Calculated properties

According to HSE06 hybrid DFT, Al on Y's site next to N on O's site in cubic Y2O3 (space group Ia-3) (charge +2, spin 1/2, on the Y site with 6 O at a mean 2.28 Å, about C1 symmetry, nucleus: Y with 6 O at 2.19 to 2.44 Å, 3.35 Å from the atom with the most spin) (remark: the isotropic part lacks core polarization) has an isotropic ⁸⁹Y hyperfine coupling a of -5.84 MHz and an axial ⁸⁹Y hyperfine coupling b (A∥ = a + 2b) of -0.83 MHz.

According to r2SCAN meta-GGA, Al-site Be adjacent to As-site O in zincblende aluminium arsenide (charge 0, C3v symmetry, local vibrational mode: the 7th highest of 7, 2-fold degenerate, in a phonon gap) has a share of the mode's kinetic energy (on a nearby As, the 3rd highest in share of 3 such) of 0.04.

At the r2SCAN meta-GGA level, Si-site Cr in 3C-carborundum (space group F-43m) (M_tot = 1 μ_B at q = +1, M_tot = 2 μ_B at q = 0) (remark: such barriers missed their lab check, and real ones can be far lower) shows a classical capture barrier from the configuration-coordinate curves (electron capture at charge +1) of 1.43 eV, a Marcus capture barrier (electron capture at charge +1) of 1.64 eV, a classical capture barrier from the configuration-coordinate curves (hole capture at charge 0) of 0.04 eV and a Marcus capture barrier (hole capture at charge 0) of 0.04 eV.

At the ωB97M-V//r2SCAN+rVV10 level, the reaction Hf* + 4 F* + 2 Htfac(g) → Hf vacancy + HfF2(tfac)2(g) + 2 HF(g) (tfac = trifluoroacetylacetonate) at a top Hf atom (originally bonded to 6 F) on HfF4(100) (1.52 nm² cell) (remark: r2SCAN+rVV10 missed its lab check on which materials etch) shows an overall reaction energy per atom removed of 2.97 eV.

According to r2SCAN on r2SCAN+rVV10 geometries, an N atom (in NH3, which has no bond to the surface; bonded to 3 H; accepting an H bond from N, donating an H bond to N) of reacted NH2 (turned into NH3 (with H from the slab, with no bond to the surface)) on NH-terminated TiN(111) (1 ML of NH on the sites of the next N layer) (1.08 nm⁻² coverage) (remark: an idealized termination; other products may be lower) has a Bader charge of N (ground state) of -1.26 e.

At the r2SCAN+rVV10 level, o-ZrO2 (Pca2_1) anion-doped with S on 1.56% of the anion sublattice (unstrained Zr32O63S supercell) shows an effective coordination number of Zr of 6.7, a mean bond length of Zr of 2.151 Å, an effective coordination number of O of 3.4, a mean bond length of O of 2.149 Å, an effective coordination number of S of 3.3 and a mean bond length of S of 2.453 Å.

According to LAK on r2SCAN geometries, an H atom (of a hydroxyl; nearest O at 0.980 and 1.92 Å; its O has In at 2.23 Å (which has 5 O), In at 2.31 Å (5 O), In at 2.38 Å (5 O)) at interstitial H (charge +1; as a hydroxyl; nearest metals In at 2.6 Å, In at 2.7 Å, In at 2.8 Å, In at 2.9 Å and In at 2.9 Å) in amorphous In2O3 (remark: such values missed their lab check, which had only other elements; a learned potential made the glass) has a quadrupole coupling C_Q of ²H of 0.246 MHz and a field-gradient asymmetry η of 0.08.

According to r2SCAN meta-GGA, La-site Ni in hexagonal lanthanum sesquioxide (space group P-3m1) (μ_tot(q = -1) = 2 μB, μ_tot(q = -2) = 1 μB, q = -2 in a metastable atomic configuration) (remark: it has rearranged away from the named sites; one vibration describes it poorly; the host also self-traps holes; such values missed their lab check) has an emission width at 0 K (hole capture at charge -2) of 0.38 eV.

At the r2SCAN with semicore states level, an O atom (bonded to 3 Ga and 1 Zn at 1.96 to 2.06 Å) in Ga-Zn-O in the amorphous phase (Ga:Zn at. ratio 5:1) (defect-free quenched configuration #4) (remark: such values missed their lab check; a learned potential made the glass) shows a quadrupole coupling C_Q of ¹⁷O of -2.78 MHz.

According to r2SCAN+rVV10, cation-deficient wurtzite Zn0.67Mg0.33O with 4.17% of cation sites vacant to compensate Sn on 4.17% of cation sites (unstressed, one Zn28Mg16Sn2O48 SQS, uniform polarity inversion across the flat-layer hexagonal state) has a volume per cation site (at the transition state) of 22.81 Å³, a c/a ratio (at the transition state) of 1.351 and a computed band gap (at the transition state) of 2.02 eV.

According to r2SCAN+rVV10, the reaction Si-Si + H2S → Si-SH + H-Si of one molecule with one Si-Si bond in a-Si:H supercell of composition H12Si108 (hydrogen atomic fraction 10%) (at one 2.41 Å bond picked as typical, with the attacked Si bonded to 4 Si, and the leaving Si to 4 Si at angles of 90°, 107° and 118° to the bond, at the transition state) (remark: a learned potential made the glass) has an imaginary wavenumber with the rest of the glass held still of 664 cm-1, a distance from the attacked Si to the leaving Si of 2.92 Å, a distance from the attacked Si to the molecule's S of 2.29 Å, a distance from the molecule's S to the transferred H of 1.51 Å and a distance from the leaving Si to the transferred H of 1.91 Å.

According to HISS, interstitial O near the interface of Al2O3 on Al0.25Ga0.75N(0001) (0.5 Å into the Al0.25Ga0.75N from interface 1, the Ga face, (0001), of Al0.25Ga0.75N against Al2O3, bonded to 1 Al + 3 Ga at charge +2, bonded to 1 Al + 2 Ga at charge -2) (remark: one site in one model; includes a wider rearrangement of the stack; the defect moves or rebonds away from this site; the same calculation in HSE06 missed its lab check) has an effective correlation energy U (charge +1) of 0.60 eV.

According to PBEsol with a finer k-mesh on r2SCAN+rVV10 geometries, a shorted capacitor of polar (Pca21) ZrO2 (001) between CoAl(110) electrodes (8 cation planes thick, CsCl-type CoAl strained to fit the film, abrupt single-domain model, polarization counted from cubic fluorite) (remark: the same calculation in HSE06 missed its lab check; the electrode is strained by up to 6.5%; sensitive to spin) has an electron barrier (interface that the polarization points away from) of 0.90 eV, an electron barrier (interface that the polarization points toward) of 1.96 eV and a hole barrier (interface that the polarization points toward) of 1.90 eV.

At the HSE06 on r2SCAN geometries level, a Ga atom (bonded to 4 O; 3.89 Å from the defect) at interstitial H (charge -1; as H on metal; nearest metals In at 1.8 Å, In at 2.2 Å, Ga at 3.0 Å, Zn at 3.6 Å and In at 3.7 Å) in amorphous indium gallium zinc oxide with an atomic ratio of In:Ga:Zn = 3:2:1 (remark: such values missed their lab check; a learned potential made the glass; usually not the lowest form at this charge; includes a lasting rearrangement of the glass) shows a quadrupole coupling C_Q of ⁷¹Ga of 24.4 MHz.

According to transition-state theory on r2SCAN+rVV10, Ir/Pt(100), single adatom at a close-packed step (remark: this method missed its lab check on barriers; the adatom is metastable, as it's lower once it enters or rearranges the surface; functionals disagree on its spin; the prefactor is assumed, and may be tenfold off) has a rate per path of descending the step by exchange (25 °C) of 16000 s⁻¹, a rate per path of descending the step by exchange (100 °C) of 700000 s⁻¹, a rate per path of descending the step by exchange (250 °C) of 5.2e+07 s⁻¹ and a rate per path of descending the step by exchange (400 °C) of 5.7e+08 s⁻¹.

At the rev-vdW-DF2 level, an ordered monolayer of the alcohol C12H26O (R-OH → RO* + H*, R = dodecyl, H* on a surface anion) on unfunctionalized AlN(10-10) (Γ = 2.59 molecules nm⁻², 2/cell) shows a number of gauche bonds in the tails of 0 per cell, a mean number of bonds to the surface of 1 per molecule and a mean bond length from the molecule's O to the surface's Al of 1.73 Å.

According to harmonic transition-state theory on RPBE//rev-vdW-DF2, the reaction CH3C(O)CHC(CH2)O* → CH3CCHC(CH2)O* + O* on Al/Cu-terminated η2-CuAl(001) (axes b < c < a) has a log10 of the forward rate constant in s⁻¹ (200 °C) of -6.6, a log10 of the forward rate constant in s⁻¹ (300 °C) of -3.4, a log10 of the forward rate constant in s⁻¹ (400 °C) of -1.1 and a log10 of the backward rate constant in s⁻¹ (300 °C, per site at unit coverages) of -4.0.

At the r2SCAN on r2SCAN+rVV10 geometries level, a substrate-free ZrO2 film with a thickness of 6 cation layers, cut parallel to the (001) plane of the polar Pca21 crystal (polar axis c, with 1 × (O²⁻ added on the positive face and O²⁻ taken off on the negative face) per 27 Å² cell, faces named by its polarization as cut) (remark: not checked against measurements; the film left that phase as it relaxed, and what it became depends on the search) shows an excess energy per surface area (mean of both faces, relative to the crystal) of 1.426 J/m², an energy relative to the bulk monoclinic (P21/c) phase of 446.0 meV per cation and a vacuum level at the polarization's positive face minus that at its negative face of 0.00 eV.

At the r2SCAN meta-GGA level, an added oxygen atom in amorphous Ni50Ta50 (single cell, most stable site, neighbours Ta 2.06, 2.10, 2.18, 2.20, 2.31 Å) (remark: a most stable site has a host atom moved to another place, and a lower one may have been missed; a learned potential made the glass) shows a Bader charge of O of -1.35 e, a rough partial volume of O of 3.9 Å³ and a largest displacement of a host atom (one of Ni) of 4.26 Å.

According to HSE06-D3(BJ)//r2SCAN+rVV10, the reaction N-H* + ScCp3 → N-Sc(C5H5)2* + CpH (first ligand exchange) on NH2/NH-terminated β-Si3N4(0001) (6.0 and 6.0 nm⁻², respectively) (simulation cell of area 1.50 nm²) (remark: r2SCAN+rVV10 missed its lab check on barriers) has an activation barrier (from the adsorbed state) of 1.61 eV, a transition-state energy (relative to the separated reactants) of 0.47 eV, a reverse barrier (from the adsorbed products) of 0.94 eV and an overall barrier (largest rise from any state to a later one, desorption included) of 1.61 eV.

According to r2SCAN meta-GGA, In-site Be adjacent to a P antisite on the In site in ZB indium monophosphide (lowest-energy configuration for each charge state) has a relaxation volume (charge +1, Fermi level at the valence band top) of -38.5 Å³, a relaxation volume (charge +1, Fermi level at the conduction band bottom) of -24.8 Å³, a slope of the formation energy with tensile biaxial strain in the (001) plane (charge +1, Fermi level at the valence band top, minimum over orientations) of 147 meV/%, a slope of the formation energy with tensile biaxial strain in the (001) plane (charge +1, Fermi level at the valence band top, maximum over orientations) of 153 meV/%, a slope of the formation energy with tensile strain under uniaxial stress along [110] (charge +1, Fermi level at the valence band top, minimum over orientations) of 69 meV/% and a slope of the formation energy with tensile strain under uniaxial stress along [110] (charge +1, Fermi level at the valence band top, maximum over orientations) of 80 meV/%.

At the LAK on r2SCAN geometries level, an O atom (bonded to 1 In and 2 Zn; to 1 In, 1 Ga and 1 Zn without the defect; 2.55 Å from the defect) at an O vacancy (charge +2; the missing O was bonded to 1 In, 1 Ga and 2 Zn; nearest metals Ga at 2.0 Å, Zn at 2.1 Å, Zn at 2.5 Å, In at 2.7 Å and Ga at 3.5 Å) in amorphous indium gallium zinc oxide with an atomic ratio of In:Ga:Zn = 1:3:2 (remark: such values missed their lab check; a learned potential made the glass; includes a lasting rearrangement of the glass; the sign means little, as η is near 1) shows a quadrupole coupling C_Q of ¹⁷O of 0.99 MHz.

At the LAK on r2SCAN geometries level, a Ga atom (neighbours O at 1.76, 1.76 and 1.79 Å; nearest metal Zn at 2.90 Å; 2.37 Å from the defect) at an O vacancy (charge +2; the missing O was bonded to 2 In and 2 Ga; nearest metals Ga at 2.4 Å, In at 2.5 Å, Ga at 2.6 Å, In at 2.9 Å and In at 3.6 Å) in amorphous In-Ga-Zn oxide (In:Ga:Zn = 2:3:1) (remark: such values missed their lab check; a learned potential made the glass) shows a quadrupole coupling C_Q of ⁷¹Ga of 65.0 MHz and a field-gradient asymmetry η of 0.06.

At the r2SCAN-D4/SMD//B3LYP-D4 with 12 explicit outer waters level, the ionization equilibrium [Cd(C5H7O2)(H2O)4]⁺ ⇌ H⁺ + [Cd(C5H7O2)(OH)(H2O)3] in aqueous media (ligand, in any protonation state: acetylacetonate) (remark: the same calculation in ωB97M-V/SMD missed its lab check; the method's mean absolute error on like measurements is 2.6 log units) shows a pKa at 25 °C of 7.6.

According to r2SCAN with a full core hole, an O atom (of a hydroxyl; neighbours Ga at 2.11 Å (which has 6 O), In at 2.27 Å (6 O), In at 2.57 Å (6 O); H at 0.974 Å; 0.97 Å from the defect) at interstitial H (charge +1; as a hydroxyl; nearest metals Ga at 2.4 Å, In at 2.6 Å, In at 2.7 Å, In at 2.8 Å and In at 3.1 Å) in amorphous In-Ga oxide (In:Ga = 3:1) (1 eV broadening, energy scale calibrated to ZnO's measured peak) (remark: such values missed their lab check; a learned potential made the glass) has an onset of the O K-edge absorption (where the cross-section reaches 0.25 Mb) of 533.49 eV, a centroid of the O K-edge absorption (over 528 to 548 eV) of 539.37 eV, a peak energy of the O K-edge absorption (1st of 3 peaks) of 536.5 eV, a peak energy of the O K-edge absorption (2nd of 3 peaks) of 541.0 eV and a peak energy of the O K-edge absorption (3rd of 3 peaks) of 544.9 eV.

According to HSE06 on r2SCAN geometries, Sb-substituted InGaZnO4 (R3m, 11.1% of the Zn sublattice, 1.4×10²¹ cm⁻³) (host crystal with unmixed Ga and Zn layers at its undoped r2SCAN lattice constants, regularly spaced neutral dopants on sites with mirror symmetry only, without spin-orbit effects) (remark: not checked against measurements; another form is close in energy, and other methods may prefer it) has a Fermi level above the conduction band edge (undoped host with as many electrons in rigid bands) of 1.329 eV and a density of states at the Fermi level (undoped host with as many electrons in rigid bands) of 2e+21 per eV per cm³.

At the level of a mean-field microkinetic model on optB88-vdW//rev-vdW-DF2 (worse than guessing on published processes), plasma-free ALD of Rh metal on Rh(111) with [RhCl(PF3)2]2 and CH3CH2OH (doses: 10 Pa for 2 s then 100 Pa for 10 s, with 5 s purges) (remark: this model missed its lab check; no growth of Rh; that may be false, as this functional puts deposition too far uphill) shows a net Rh growth per cycle (300 °C) of 0.029 atoms/nm².

According to r2SCAN + T-matrix and Boltzmann transport, the Fe interstitial in wurtzite indium mononitride (space group P63mc) (charge state +2, 4 unpaired electrons, free-carrier scattering neglected, defect concentration 1 × 10²⁰ cm⁻³, T = 300 K, RTA) (remark: this method missed its lab check on dopants that give free carriers; the defect's scattering is probably a little low; leaves out scattering by the defect's spin or reorientation) has a phonon frequency (below which 50% of the heat is carried) of 1.4 THz and a phonon mean free path (below which 50% of the heat is carried) of 550 nm.

According to RPBE//rev-vdW-DF2, SiH(CH3)3* dissociating to Si(CH3)3* + H* on Ru(0001) at 3.1 Me-amd/nm² (1.59 nm² cell, Me-amd: N,N'-dimethylacetamidinate) (remark: the barrier may be too high, as the path starts above the reactants' lowest state) has an energy of the transition state relative to the gas-phase reactant of 3.14 eV.

According to r2SCAN on HSE06 geometries, P-site O adjacent to P-site Te in zincblende gallium monophosphide (charge +1, spin 1/2, about C1 symmetry, nucleus: Ga with 4 P at 2.36 Å, 3.87 Å from the atom with the most spin, the lower in isotropic coupling's size of 2 such) (remark: this charge is never the stable one; the isotropic part lacks core polarization; in a test radical the isotropic part was over 25% off the all-electron value) has an isotropic ⁶⁹Ga hyperfine coupling a of 107 MHz and an axial ⁶⁹Ga hyperfine coupling b (A∥ = a + 2b) of 5.23 MHz.

According to HSE06 on r2SCAN geometries, an O atom (bonded to 4 In; to 2 In and 1 Ga without the defect; 2.11 Å from the defect) at an O vacancy with one H 3.9 Å away (charge -1; as H on metal; the missing O was bonded to 2 In and 1 Ga; the metals nearest to the vacant site are In at 1.6 Å, In at 2.0 Å, In at 2.9 Å, In at 3.5 Å and Ga at 3.5 Å) in low-density non-crystalline InGaZnO4 (mass density 5.24 g/cm³) (remark: such values missed their lab check; a learned potential made the glass; metals trap two of the electrons, and in HSE06 such forms are almost never as stable as charge +1) has a quadrupole coupling C_Q of ¹⁷O of 2.94 MHz.

At the transition-state theory on PBEsol level, an adsorbed Bi monomer at a type-B step (triangular microfacet) on Pd(111) (remark: the same calculation in r2SCAN+rVV10 missed its lab check on barriers; the program warned about an electronic state) shows a rate per path of descending the step by a hop (25 °C) of 0.0031 s⁻¹, a rate per path of descending the step by a hop (100 °C) of 2.8 s⁻¹, a rate per path of descending the step by a hop (250 °C) of 6300 s⁻¹ and a rate per path of descending the step by a hop (400 °C) of 460000 s⁻¹.